DFT results

Compound, Symmetry, Functional, Remark, Formation enthalpy [eV atom⁻¹]
Ce2Ru2Zn, Immm, r²SCAN+rVV10, doubtful: it includes the strain energy of another functional's geometry, -0.4
rhombohedral Cd4MgS2Te3, R3m, PET-MAD-S 1.6 (machine-learned potential), -, -0.8
cubic PtMgSi, F-43m, r2SCAN, -, -0.6
tetragonal GaRu2YSi, I4mm, MS2, -, -0.6
monoclinic Hg3MgS4, C2/m, PBEsol, -, -0.4
monoclinic ThCdK2Te2S2, P2/m, r²SCAN+D4, -, -1.4
rhombohedral Ga2SeS, R3m, PBEsol, -, -0.4
Hf4AuC2P, P-6m2, r²SCAN+SOC, -, -1.0
tetragonal AlInScY, P4mm, PBEsol, -, -0.5
Co3NiGeSi3, R3, HSE06, -, -0.3
trigonal WMoSe2Te2, P3m1, r²SCAN+rVV10, -, -0.4
tetragonal VTiCN, P4mm, r2SCAN, -, -1.2
monoclinic Sr6SeTe3S2, C2, LDA, doubtful: it includes the strain energy of another functional's geometry, -2.1
YVO4, Cmcm, r2SCAN, -, -3.2
tetragonal TiTaSi2As2, P4mm, optB88-vdW, -, -0.5
rhombohedral HgSnSe2, R3m, PET-MAD-S 1.6 (machine-learned potential), -, -0.2
monoclinic Cd4Se3Te, Pm, HSE06, -, -0.7
Cd5HgS2Te4, P3m1, r2SCAN, -, -0.5
tetragonal Pt3W, P4/mmm, optB88-vdW, doubtful: it includes the strain energy of another functional's geometry, -0.2
trigonal Ti3VC2Ga2, P3m1, HSE06, -, -0.8
monoclinic Ni6Pt2PdMn3, C2/m, WC, doubtful: it includes the strain energy of another functional's geometry, -0.2
hexagonal Ni6ZrSi4, P-6m2, r2SCAN, -, -0.7
LaAu3Cu2, P6/mmm, MACE-MPA-0 (machine-learned potential), -, -0.4
tetragonal RuMo2Nb3, P4/mmm, TPSS, -, -0.2
rhombohedral ZnCuMgSr, R3m, r2SCAN, -, -0.1
CsLaTl2I6, R3, MS1, -, -1.3
tetragonal Ni2YbSi2, I4/mmm, r²SCAN+rVV10, doubtful: it includes the strain energy of another functional's geometry, -0.8
triclinic Nb5TaHf2S12, P1, r2SCAN, -, -1.3
tetragonal GaHf2, I4/mcm, PBEsol, -, -0.4
orthorhombic CdZnLa2Cs2Se6, Amm2, PET-OMat-S+D3(BJ) (machine-learned potential), -, -1.4
Mo2SSe3, C2/m, LDA, doubtful: it includes the strain energy of another functional's geometry, -0.5
rhombohedral VSr3PO8, R3m, HSE06, -, -3.0